Calculated properties

compound; symmetry; system; functional; remark; result
(2 1 0) rock-salt barium selenide surface; -; BaSe-terminated, with BaSe beneath; r²SCAN+rVV10; -; "position of filled surface states above the valence band edge 0.19 eV; directionally averaged tensile surface stress 0.3 N/m"
(0001) molybdenum trifluoride surface; R3̄c, #167; terminated by half a plane of F, with Mo beneath; r²SCAN+U; -; "position of filled surface states above the valence band edge 0.99 eV; onset of empty surface states below the bulk CB edge 1.38 eV; directionally averaged tensile surface stress 1.3 N/m"
(1 0 0) S2 Sn1 Sr1 surface; P2₁/c, #14; S-terminated, with Sn and S beneath; r²SCAN+rVV10; -; "position of filled surface states above the valence band edge 0.27 eV; directionally averaged tensile surface stress 0.3 N/m"
(1 1 1̄) C2 O6 Rb1 Sm1 surface; C2/c, #15; SmCO₃-terminated, with O beneath; r2SCAN meta-GGA; 4f levels left out; "position of filled surface states above the valence band edge 0.11 eV; directionally averaged tensile surface stress 0.9 N/m"
sillimanite (Al₂SiO₅); Pnma, #62; (2 1 0) slab, terminated by half a plane of AlO, with half a plane of O, half a plane of O, half a plane of SiO₂, half a plane of Al, half a plane of SiO₂, half a plane of O, half a plane of O, AlO, Al, half a plane of AlO and O beneath; r2SCAN meta-GGA; -; "position of filled surface states above the valence band edge 0.46 eV; onset of empty surface states below the bulk CB edge 0.68 eV; directionally averaged tensile surface stress 0.9 N/m"
(0 1 1) Al1 Ba3 F1 O4 surface; Pnma, #62; F-terminated, with Ba beneath; r2SCAN meta-GGA; -; "position of filled surface states above the valence band edge 0.19 eV; directionally averaged tensile surface stress 0.4 N/m"
(101̄4) gadolinium aluminate surface; R3̄c, #167; O-terminated, with GdAlO beneath; r2SCAN meta-GGA; -; "position of filled surface states above the valence band edge 0.41 eV; directionally averaged tensile surface stress 2.3 N/m"
(1 0 1̄) lanthanum magnesium titanate surface; P2₁/c, #14; O-terminated, with O and O beneath; r2SCAN meta-GGA; -; "position of filled surface states above the valence band edge 0.31 eV; directionally averaged tensile surface stress 2.0 N/m"
(1 1 0) Cd2 Mn3 O8 surface; C2/m, #12; O-terminated, with O and Cd beneath; r²SCAN+U; -; "position of filled surface states above the valence band edge 0.33 eV; onset of empty surface states below the bulk CB edge 0.26 eV; directionally averaged tensile surface stress 1.2 N/m"
(0 0 1) calcium pyrovanadate surface; C2/m, #12; terminated by half a plane of Ca, with 2 O beneath; r2SCAN meta-GGA; -; "position of filled surface states above the valence band edge 0.55 eV; directionally averaged tensile surface stress -0.3 N/m"
(1 0 1) tristrontium silicate surface; P4/ncc, #130; terminated by half a plane of O, with O beneath; r2SCAN meta-GGA; -; "position of filled surface states above the valence band edge 0.45 eV; onset of empty surface states below the bulk CB edge 1.12 eV; directionally averaged tensile surface stress 0.6 N/m"
(1 0 1) antiferroelectric sodium cyanide surface; -; CN-terminated, with Na beneath; r2SCAN meta-GGA; -; "position of filled surface states above the valence band edge 0.16 eV; directionally averaged tensile surface stress 0.1 N/m"
(1 0 1̄) nickel ultraphosphate surface; P2₁/c, #14; terminated by half a plane of O, with half a plane of O, PO, P, PO, half a plane of O, 2 O, half a plane of O, 2 O, O, P, Ni, Ni, P, O, 2 O, 2 O, 2 O, 2 O, PO, P, PO, PO, P, PO, 2 O, 2 O, 2 O and 2 O beneath; r²SCAN+U; -; "position of filled surface states above the valence band edge 0.72 eV; onset of empty surface states below the bulk CB edge 1.19 eV; directionally averaged tensile surface stress 0.3 N/m"
(0 0 1) beta-RbMnCl₃·2H₂O surface; -; H-terminated, with Cl beneath; r²SCAN+U; -; "position of filled surface states above the valence band edge 0.12 eV; directionally averaged tensile surface stress 0.3 N/m"
In2CrTiF8; P-1; (1-11) surface, ending in half a plane of In2F2 over F, F, F, CrTi, F, F, F and In2F2; r²SCAN+U+rVV10; -; "position of filled surface states above the valence band edge 0.15 eV; onset of empty surface states below the bulk CB edge 0.82 eV; directionally averaged tensile surface stress 0.3 N/m"
(1 1 0) potassium hexafluorohafnate surface; Fm3̄m, #225; terminated by 2 F, with K₂HfF₂ beneath; r2SCAN meta-GGA; -; "position of filled surface states above the valence band edge 0.20 eV; directionally averaged tensile surface stress -0.1 N/m"